Computed values

Formula; Symmetry; Case; Method; Result
Ag2SnBr4; I4/mmm, #139; -; HSE06 with spin-orbit coupling where it matters, at 300 K; density of states effective mass of holes calculated with the HSE06 hybrid functional 0.80 mₑ
YNi4Si; Cmmm; (110) surface; r2SCAN meta-GGA; molecular NH3 adsorption energy (DFT, r2SCAN) -0.94 eV
La2RuN3; Immm, #71; -; r2SCAN meta-GGA; bulk elastic modulus 159 GPa
CaIr2SiAs; P4/nmm, #129; -; r2SCAN meta-GGA; "ρ_calc 10.10 g/cm3; E_hull (compound itself excluded from the hull) 90 meV per atom; atomisation energy per atom 5.59 eV/atom; D(E_F) 0.46 per eV per atom"